crystal	symmetry	case	theory	remark	result
Y$_{3}$RuRh$_{2}$	Cmmm	recoil-free γ-ray resonance absorption by ruthenium-99	r²SCAN	-	Ru isomer shift relative to Ru metal -0.19 mm/s; quadrupolar coupling constant at the Ru nucleus 0.06 mm/s
V$_{2}$Mn$_{2}$Ga	I4mm	-	r²SCAN	-	optical dielectric constant (real part, 633 nm) 12; imaginary part of the dielectric constant at a wavelength of 633 nm 24
TaRuCu$_{2}$	I4/mmm	-	r²SCAN	-	ρ × λ (worst axis) 25.3 ×10⁻¹⁶ Ω m²
Ni5AuAl6	Cmmm	-	r²SCAN	-	average interband ε₂ between 800 and 2500 nm 4.3
Ba$_{2}$GdAg$_{5}$Se$_{6}$	C2/m	-	r2SCAN+rVV10 shifted to the HSE06 gap	-	zero-frequency electronic refractive index 2.67; ε$_{∞}$ 7.13; RI at 589 nm 2.99; optical birefringence (λ → ∞) 0.096; birefringence (λ = 589 nm) 0.084; direct optical absorption onset E$_{onset}$ at 1 μm⁻¹ 2.23 eV
Na3LaPa2Te6	C2/m	-	r2SCAN+rVV10	-	DOS at E$_{F}$ with SOC 0.64 per eV per atom
FePaV$_{2}$O$_{6}$	P1	-	r2SCAN+U shifted to the HSE06 gap	-	calculated absorption onset energy minus bandgap 0.06 eV; direct optical absorption onset E$_{onset}$ at 10 μm⁻¹ 1.86 eV; optical absorption coefficient for vertical transitions at a wavelength of 589 nm 20 per μm; photovoltaic efficiency limit of a 0.5 μm film from direct optical transitions 24.6 %
BaGa$_{2}$Se$_{4}$	Cccm	-	r2SCAN+rVV10	-	average Bader volume per Ba atom 27.7 Å3; average Bader volume per Ga atom 13.9 Å3; average Bader volume per Se atom 35.2 Å3
TiIr4Zn2Ge	P4/mmm	-	r²SCAN	-	Ge 4s orbital occupancy per atom 1.4; E$_{F}$-referenced center of mass of the occupied Ge 4s partial DOS -10.88 eV; Ge 4p orbital occupancy per atom 3.0; E$_{F}$-referenced center of mass of the occupied Ge 4p partial DOS -5.87 eV
CoBrF	C2/m	-	HSE06	-	calculated minimum direct band gap 3.63 eV
RbTlHgBr4	P21/m	-	r2SCAN+rVV10	-	hole effective mass along the b axis 2.0 m_e; hole effective mass at 3° from the a axis 3.1 m_e; effective hole mass along a direction tilted 3° from the normal to the a–b plane 14 m_e
La$_{2}$Co$_{2}$SnGeC	Cm	-	r²SCAN	-	elastic constant C$_{44}$ 28.5 GPa; elastic constant C$_{55}$ 38.5 GPa; elastic constant C$_{66}$ 32.6 GPa; elastic constant C$_{15}$ -19.9 GPa; elastic constant C$_{25}$ 1.6 GPa; elastic constant C$_{35}$ 2.9 GPa
BaCu$_{2}$Ga$_{3}$	P6/mmm	-	r²SCAN	-	Ba 5p orbital occupancy per atom 5.9; E$_{F}$-referenced center of mass of the occupied Ba 5p partial DOS -13.18 eV; Cu 3d orbital occupancy per atom 9.7; E$_{F}$-referenced center of mass of the occupied Cu 3d partial DOS -3.14 eV; Ga 4s orbital occupancy per atom 1.3; E$_{F}$-referenced center of mass of the occupied Ga 4s partial DOS -6.21 eV
Mg$_{6}$Pt$_{2}$In	Immm	-	r²SCAN	-	ε$_{2}$ at 3 eV excluding the intraband (Drude) term 6.9; ε$_{2}$ at 5 eV excluding the intraband (Drude) term 3.3
Ca7NbSi2N9	P21/m	-	r²SCAN	-	principal EFG component V$_{zz}$ at the Nb site 14.0 ×10²¹ V/m²; η of the EFG at Nb 0.16; size of the Nb NMR quadrupolar coupling C$_{Q}$ 108 MHz; frequency of the uppermost Nb NQR line 18.0 MHz
Cu$_{4}$In	Imma	-	r²SCAN	-	ε$_{2}$ at 0.5 eV excluding the intraband (Drude) term 71; ε$_{2}$ at 0.75 eV excluding the intraband (Drude) term 32; ε$_{2}$ at 1 eV excluding the intraband (Drude) term 21; ε$_{2}$ at 1.25 eV excluding the intraband (Drude) term 11; ε$_{2}$ at 1.5 eV excluding the intraband (Drude) term 6.2; ε$_{2}$ at 2 eV excluding the intraband (Drude) term 6.6
K2MnS2	Ibam	-	r2SCAN+rVV10 shifted to the HSE06 gap	-	direct optical absorption onset E$_{onset}$ at 1 μm⁻¹ 3.86 eV; calculated absorption onset energy minus bandgap 0.21 eV; direct optical absorption onset E$_{onset}$ at 10 μm⁻¹ 4.06 eV; optical absorption coefficient for vertical transitions at a wavelength of 589 nm 0.00 per μm; photovoltaic efficiency limit of a 0.5 μm film from direct optical transitions 0.2 %
Tl$_{2}$PbCuF$_{6}$	P-1	-	r2SCAN+U	-	mean atomic volume 17 Å³/atom
Y$_{2}$PdCu$_{3}$	Fmmm	-	r²SCAN	-	optical dielectric constant (real part, 633 nm) -8.6; imaginary part of the dielectric constant at a wavelength of 633 nm 8.7
Zr$_{3}$Al$_{3}$Si$_{2}$	P-62m	-	r²SCAN	-	ε$_{2}$ at 3 eV excluding the intraband (Drude) term 20; ε$_{2}$ at 5 eV excluding the intraband (Drude) term 13
La$_{2}$Ni$_{4}$Ge$_{3}$Sb	P4mm	-	r²SCAN	-	density 7.80 g/cm^3
SrFeF$_{6}$	R-3m	-	r2SCAN+U	-	principal EFG component V$_{zz}$ at the F site 13.7 ×10²¹ V/m²; η of the EFG at F 0.32
VF3	P21/c	-	r2SCAN+U	-	fully spin-polarised energy range at the top of the valence band 3.80 eV; energy separation between the spin-up and spin-down conduction band minima 1.16 eV
Pd$_{12}$CuZn$_{3}$	P4/mmm	-	r²SCAN	-	average Bader volume per Pd atom 15.5 Å3; average Bader volume per Cu atom 11.2 Å3; average Bader volume per Zn atom 11.1 Å3
Y$_{2}$ScHfP$_{4}$	P2/m	-	r²SCAN	-	mean atomic volume 20 Å³/atom
Ca3Ag2Si4	C2/m	-	r²SCAN	-	calculated E$_{gap}$ 0.0 eV
K$_{2}$Mg(SO$_{4}$)$_{2}$·2H$_{2}$O	P-1	-	r²SCAN	-	electron band mass 0.52 m_e
Ti$_{4}$RhIr$_{3}$	I4/mmm	-	r²SCAN	-	average Bader volume per Ti atom 9.1 Å3; average Bader volume per Rh atom 18.5 Å3; average Bader volume per Ir atom 21.3 Å3
MgNb2Ir3Sb3	Cc	-	r²SCAN	-	elastic constant C$_{46}$ -7.2 GPa
ZnSnP$_{4}$O$_{12}$	C2/c	-	r²SCAN	-	nearest-neighbour bond length d(P–O) 1.47 Å; nearest-neighbour bond length d(Zn–O) 2.00 Å; nearest-neighbour bond length d(Sn–O) 2.35 Å
La2NiGeN	P21/m	-	r²SCAN	-	average interband ε₂ between 800 and 2500 nm 20
Cu5AsBr12	#12	-	r2SCAN+U+rVV10	Some of its fitted couplings may be false, so none of these values can be relied on	asymptotic Curie temperature -2.2 K